First-principles data

Compound  Symmetry  Method  Result
CsRaSiO₃(OH)  P2₁, monoclinic  HSE06  calculated energy band gap 5.27 eV
Tl₃Sc₃TiSe₈  R-3m, rhombohedral  r²SCAN+rVV10  zz component of the Ti electric-field-gradient tensor in its principal axis system -0.80 ×10²¹ V/m²; η of the EFG at Ti 0.00; unsigned quadrupole coupling constant (QCC) of Ti 4.77 MHz; highest pure quadrupole resonance frequency of titanium 1.02 MHz